[vdW-DF2] Fe5PdNi6 (space group Cmmm, #65), -1.5% uniaxial strain parallel to [100]: electronic DOS in a window of about ±0.4 eV centered on the Fermi energy = 0.966 states/eV per atom, spin polarization near the Fermi level = -31.85 %, highest spin magnetic moment among all atomic sites = 2.598 Bohr magnetons
[N12] Hf3V2C3N2 (space group I4/mmm): heat of formation = -0.99 eV atom⁻¹
[GGA-PBEsol] HfZr2SiC4 (space group P3m1, #156): CBM effective mass = 0.51 m0
[r²SCAN] MgLa2O4 (space group Cmce, #64), in the MgIn2O4 lattice (remark: doubtful): hole eff. mass (directional harmonic avg.) = 1.429 m0